DFT results

DFT-r2SCAN predicts that Ti47In16Sn (Cm, No. 8) has a shear modulus of 39 GPa and a Young's modulus of elasticity of 104 GPa.
DFT-HSE06 predicts that Ti3GeO8 (P2/m, No. 10) has a volume of 10.1 Å³ per atom.
DFT-r2SCAN predicts that the Dy2Ta3Ge4(001) surface (Pnma, No. 62) has a surface energy σ of 1.85 J m⁻².
DFT-PBEsol predicts that PtGe64 (R-3m, No. 166) has an incompressibility of 66 GPa.
DFT-r2SCAN gives Y2Fe2Si2B (Cm, No. 8) a theoretical band gap of 0.00 eV.
DFT-r2SCAN predicts that YFeSi2 (Cmcm, No. 63) has an incompressibility of 117 GPa.
r2SCAN+rVV10 predicts that RbYO2 (R-3m, No. 166) has a magnetization M of 0.00 μB/atom.
r2SCAN+U gives Sr2CrO5 (C2/m, No. 12) a volume of 16.1 Å³ per atom.